DFT results

| Formula | Space group | Case | Functional | Remark | Result |
|---|---|---|---|---|---|
| clean GaAs(001)-(2×4)β2 | - | neutral Mg atom on Ga's site, 2.55 nm² surface cell | rev-vdW-DF2//r²SCAN+rVV10 | r2SCAN+rVV10 missed its lab check; a carrier lies partly on the slab's underside; may include the trapping of the dopant's carrier | sixth-to-second-layer segregation energy for the fourfold site, negative if favorable 0.08 eV; segregation energy from layer 6 to a threefold site in layer 2, negative if favored -0.06 eV; segregation energy to the 4th atomic layer from the 6th (negative = energetically favored) -0.09 eV |
| m-ZrO₂ | - | N–La defect pair (NO–LaZr), charge +3, spin 1/2, on the O site with 3 Zr at a mean 2.09 Å, about C1 symmetry, nucleus: N with 2 O at 1.34 to 1.36 Å, 2 Zr at 2.54 to 2.58 Å and 1 La at 3.00 Å, part of the defect and with the most spin | r²SCAN on HSE06 geometries | in a test radical the isotropic part was over 25% off the all-electron value | isotropic ¹⁴N hfcc 58.8 MHz; ¹⁴N anisotropic hyperfine constant b (A∥ = a + 2b) 40.8 MHz |
| antipolar orthorhombic (Pbca) ZrO₂ co-doped with 6.25 cat.% Y and 6.25 cat.% V | - | 0 GPa, Zr₂₈Y₂V₂O₆₄ quasirandom supercell, single configuration | r²SCAN+rVV10 | - | ECN of Y 6.8; average bond distance of Y to its bonded neighbors 2.264 Å; ECN of Zr 6.7; average bond distance of Zr to its bonded neighbors 2.145 Å; ECN of V 5.7; average bond distance of V to its bonded neighbors 1.939 Å |
| B diffusion along the coincidence interface of Ru(0001) with N-terminated TiN(111) | - | matched at 16:13 surface cells, rotated by 13.9°, TiN strained by 0.3% and 0.3% | RPBE | the same calculation in r2SCAN missed its lab check; an idealized interface | E_segr vs the solute in its ground-state site in bulk Ru (<0 = bound) -0.72 eV |
| gaseous CrCp(NH2) | - | name: amido(cyclopentadienyl)chromium | ωB97X-D3(BJ) | - | zero-point energy EZP 2.954 eV |
| amorphous SiO2 with 4.1 OH per nm² | - | N atom (in C6H16N2Zr; bonded to 2 C and Zr; one of 2 alike) of the adsorbed product of the step O-H* + O-Zr(NEtMe)3* → (O)2Zr(NEtMe)2* + HNEtMe (earlier: Zr(NEtMe)4 binds at O-H and loses NEtMe as HNEtMe), coverage 0.69 per nm² | r²SCAN ΔSCF on r²SCAN+rVV10 geometries | not checked against measurements; one small patch, and a learned potential made the glass; the surface is metastable, as it has a lower form; the product may have lower forms | ΔEB(N 1s) relative to N bound to 2 C and Zr in TEMAZr vapor 0.62 eV; initial-state part of the N 1s shift (relative to N bonded to 2 C and Zr in gaseous Zr(NEtMe)4) 1.08 eV; final-state (screening) part of the N 1s shift (relative to N bonded to 2 C and Zr in gaseous Zr(NEtMe)4) -0.46 eV |
| wurtzite GaN | - | B interstitial defect (Bᵢ), q = +1, w/o free-carrier scattering, directional avg. | PBEsol (partly with r²SCAN force constants) + T-matrix and Boltzmann transport | the same calculation in r2SCAN missed its lab check on dopants that give free carriers; the defect's scattering is probably a little low | lattice thermal conductivity κL (300 K, 1e17 defects/cm³) 224 W/m-K; phonon thermal conductivity at room temperature and a defect density of 1 × 10¹⁸ cm⁻³ 221 W/m-K; lattice thermal conductivity at room temperature for a defect concentration of 1 × 10¹⁹ cm⁻³ 194 W/m-K; κ_latt(300 K) at a defect concentration of 1×10²⁰ cm⁻³ 110 W/m-K; κ_lat(300 K) at a defect concentration of 1×10²¹ cm⁻³ 41.6 W/m-K |
| InAs (111)B (clean, 2x2 reconstruction) | - | reaction In(CH3)3(g) → In(CH3)2* + CH3* (dissociative adsorption) at two atoms of one trimer (bare As and bare As), 1.92 nm² surface cell | RPBE//r²SCAN+rVV10 | r2SCAN+rVV10 missed its lab check on barriers | activation energy from the adsorbed state 0.84 eV; apparent activation energy (TS relative to the separated reactants) 1.13 eV; effective energy barrier (largest climb from any state to any later state on the path) 1.13 eV |
| the reaction CH3CH2OH* → CH3CH2O* + H* on Mo(110) precovered with 3.6 PF3 per nm² | - | 1.12 nm² cell | RPBE//rev-vdW-DF2 | - | transition-state energy relative to the adsorbed reactant 0.51 eV; Ea of the reverse step, with the products adsorbed apart as the reference 1.53 eV; difference in gas-referenced transition-state energy between the covered and clean surfaces (covered − clean) -0.11 eV |
| non-crystalline HfO₂ carrying 6.7 OH per nm² of surface | - | S atom (bonded to 2 O, and to O of the surface) of intact adsorbed SO2, at a coverage of 0.84/nm² | PBEsol ΔSCF on r²SCAN+rVV10 geometries | its lab check passed, but had no case like this; one small patch, and a learned potential made the glass | S 2p3/2 binding energy (referenced to the vacuum level of the adsorbate-free surface, calibrated to one measured line) 170.96 eV |
| the reaction Pt(CH3)3(Cp)* → Pt(CH3)3* + (Cp)* on Si-terminated PtSi(011) (axes b < a < c) precovered with 15.8 Si per nm² | - | 1.58 nm² cell | optB88-vdW//rev-vdW-DF2 | the same calculation in rev-vdW-DF2 missed its lab check on clean surfaces' barriers; the search may have missed a lower arrangement of the layer; the clean surface's value is doubtful; DFT didn't follow the whole path; it binds differently on the clean surface | difference in gas-referenced transition-state energy between the covered and clean surfaces (covered − clean) -0.19 eV |
| initially bare hexagonal La2O3(0001), after replacing 3.3 O per nm² by 2 F each | - | reaction O(surface) + F2(g) → 2 F(surface) + 1/2 O2(g), 1.20 nm² cell | rev-vdW-DF2//r²SCAN+rVV10 | not checked against measurements; a rebuilt layer, which a real surface needn't reach | average reaction energy from zero to this coverage -5.97 eV |
| RuAl | Pm3̄m, No. 221 | freestanding 1.12-nm-thick (111)-oriented thin film, thickness 13 atomic layers, two Al-terminated surfaces, plus an ordered top-side O adlayer, areal density 6.5 at./nm², T = 300 K, I ∥ [101̄] | RPBE on rescaled r²SCAN geometries | not checked against measurements | conductance per unit width in the ballistic limit (Fermi energy shifted by -0.2 eV) 12.0 G₀/nm; conductance per unit width in the ballistic limit (Fermi energy shifted by -0.1 eV) 11.4 G₀/nm; conductance per unit width in the ballistic limit (Fermi energy shifted by +0.1 eV) 9.73 G₀/nm; conductance per unit width in the ballistic limit (Fermi energy shifted by +0.2 eV) 8.57 G₀/nm |
| Al_Si near the Si₃N₄/Al₀.₂₅Ga₀.₇₅N polar-face interfaces | - | a-Si₃N₄, 1.7 Å from interface 1 on metal-polar Al₀.₂₅Ga₀.₇₅N(0001), site with 4 N neighbours | TASK | one site in one model; shallow levels aren't counted | equilibrium trap charge state with the Fermi level at Ev of Al₀.₂₅Ga₀.₇₅N 0.00 e; charge state with the lowest formation energy for EF at the CBM of Al₀.₂₅Ga₀.₇₅N -1 e |
| ZrO₂ in the polar orthorhombic (Pca2₁) phase with anion-site C (1.56%) and compensating vacancies on 1.56% of the O sites | - | zero external stress, Zr₃₂CO₆₂ periodic cell, one domain, index 1 for the long axis and 3 for the polar axis, pointing along P relative to fluorite | LDA | not checked against measurements | elastic stiffness constant C44 77 GPa; elastic stiffness constant C55 80 GPa; elastic stiffness constant C66 111 GPa |
| ordered ZnSe₀.₂₅S₀.₇₅ | P4̄3m, No. 215 | S-site Sn (SnS), ordered phase of the alloy | r²SCAN with HSE06 band edges | a further charge may be stable | q_max (stable charge states) 4 e |
| amorphous Si₃N₄ with 4.3 NH₂/nm² and 4.3 NH/nm² | - | band of the Si-N stretch of NH2 bonded to Si (the lower in wavenumber of 2 such; 2 modes per cell) at the reacting site after the step N-H* + SiMe3(NMe2) → N-SiMe3* + HNMe2, cell area 1.2 nm² | r²SCAN+rVV10 | such values missed their lab check in r2SCAN+rVV10; one small patch, and a learned potential made the glass; the product may have lower forms | ω_harm (lowest mode of the band) 796 1/cm; ν̃_harm of the band's highest-wavenumber component 811 1/cm |
| MgZn7Se8 | F-43m | Bi on Mg's site, an ordered alloy | r²SCAN with HSE06 band edges | a further charge may be stable | q_max (stable charge states) 1 e; minimum stable charge q_min 0.00 e |
| the aqueous cleavage of the Si-Ge bond of Si(GeH3)(OH)2-GeH3 (a cluster model of SiGe) by F⁻ | - | 4 further explicit waters, etchant at 1 mol/L, associative path | ωB97M-V/SMD//B3LYP-D4 | this method missed its lab check | E_elec(RC) rel. to isolated reactants -57.6 kJ mol⁻¹; ΔE‡_el (separated reactants → TS1, Si-F bond formation) -38.6 kJ mol⁻¹; electronic energy of the first intermediate (adduct) relative to the separated reactants -53.4 kJ mol⁻¹; electronic energy of TS2 (Si-Ge bond cleavage) relative to the separated reactants -43.6 kJ mol⁻¹; E_elec rel. to isolated reactants (2nd intermediate, bond broken, new group on centre) -65.7 kJ mol⁻¹; electronic energy of the third transition state (hydrogen transfer) with respect to the separated reactants -40.2 kJ mol⁻¹ |
| w-AlN | - | Al-site Ru (RuAl), defect conc. 1E20/cm3, q = -2, 3 unpaired e⁻, excl. free-carrier scattering | PBEsol (partly with r²SCAN force constants) + T-matrix and Boltzmann transport | the same calculation in r2SCAN missed its lab check on dopants that give free carriers; the defect's scattering is probably a little low; leaves out scattering by the defect's spin or reorientation | average rate of phonon scattering by defects at 2 THz from bond-stiffness changes alone 0.94 ns⁻¹; average rate of phonon scattering by defects at 3 THz from bond-stiffness changes alone 5.7 ns⁻¹; average rate of phonon scattering by defects at 4 THz from bond-stiffness changes alone 39 ns⁻¹; average rate of phonon scattering by defects at 6 THz from bond-stiffness changes alone 180 ns⁻¹; average rate of phonon scattering by defects at 8 THz from bond-stiffness changes alone 150 ns⁻¹; average rate of phonon scattering by defects at 12 THz from bond-stiffness changes alone 150 ns⁻¹ |
| beta-Ga₂O₃ | C2/m, No. 12 | Sn–Li defect pair (SnGa–LiGa), charge 0, spin 1/2, on the Ga site with 6 O at a mean 2.00 Å and the Ga site with 6 O at a mean 2.00 Å, about C1 symmetry, nucleus: Ga with 4 O at 1.80 to 1.88 Å, 3.31 Å from the atom with the most spin | HSE06 | the isotropic part lacks core polarization | isotropic hyperfine parameter a(⁶⁹Ga) -5.97 MHz; b(⁶⁹Ga) (axial hf term, A∥ = a + 2b) 0.47 MHz |
| gas-phase dissociative electron attachment e⁻ + AlMe2(hmds) → AlMe(hmds)⁻ + CH3 | - | hmds: bis(trimethylsilyl)amido | PBE0-D3(BJ)//ωB97X-D3(BJ) | not checked against measurements | thermochemical threshold Eth(0 K) 2.43 eV |
| aqueous cleavage of the Si-O bond of Si(OH)3-OC2H5 (a cluster model of deposited SiO2) by HF with H3O⁺ | - | with 3 extra water molecules treated explicitly, 1 mol L⁻¹ preassembled etchant, via an associative pathway | ωB97M-V/SMD//B3LYP-D4 | this method missed its lab check | E_elec(RC) rel. to isolated reactants -49.4 kJ mol⁻¹; ΔEel(separated reactants → TS1, Si–F formation + 3 H transfers) -13.8 kJ mol⁻¹; electronic energy of INT (adduct) relative to infinitely separated reactants -78.6 kJ mol⁻¹; electronic energy of TS2 (Si-O bond cleavage) relative to the separated reactants -57.6 kJ mol⁻¹; ΔE_elec of the product complex vs. separated reactants -87.9 kJ mol⁻¹ |
| amorphous In-Zn-O with In:Zn = 1:5 | - | O atom (bonded to 1 In and 3 Zn; 3.41 Å from the defect) at interstitial H (charge -1; as a hydroxyl; nearest metals Zn at 2.4 Å, Zn at 2.5 Å, Zn at 2.7 Å, Zn at 2.8 Å and Zn at 2.8 Å) | LAK on r²SCAN geometries | such values missed their lab check; a learned potential made the glass; it may ionize in a larger cell; metals trap two of the electrons, and in HSE06 such forms are almost never as stable as charge +1 | ¹⁷O quadrupole coupling constant (C_Q) -1.92 MHz |